Simulation summary

Q: What does rev-vdW-DF2//r²SCAN+rVV10 give for SiMe3(NHSiMe3) adsorbed on bare monoclinic HfO2(001) (coverage 0.95 per nm², reacted: split into SiC3H10N (on Hf) and SiC3H9 (on O), 1 Si-N bond opened) (remark: not checked against measurements; the surface is metastable, as it has a lower form; other products may be lower)?
A: The reaction energy for chemisorption from the gas, with reaction at the surface (negative = exothermic) is -2.47 eV.